r²SCAN+rVV10 gives the band of the O-H stretch of OH bonded to Hf (the 2nd highest in wavenumber of 3 such; one mode per cell) at the reacting site before the step Hf-O-H* + AlMe3 → Hf-O-AlMe2* + CH4 (earlier: HfCl4 binds at O-H and loses Cl as HCl, then H2O replaces the grafted group's Cl with OH, releasing HCl (three times)) on α-cristobalite SiO2(101) with 4.9 single silanols per nm² (1.6 nm² cell) (remark: not checked against measurements) a surface-normal component of the infrared intensity per cell of 0.3 km/mol.

r²SCAN+rVV10 gives the band of the bend of GeH bonded to Ge and two Si (4 modes per cell) at the reacting site after the step H* + H* → H2(g) (with one atom from each of two neighbouring top atoms that aren't dimerised (GeH-H and GeH-H); each site atom also has an outer H) on (2×1) phase of H-covered Si(001) (cell covering 2.4 square nanometres) (remark: not checked against measurements; the product may have lower forms) a surface-normal component of the infrared intensity per cell of 0.2 km/mol.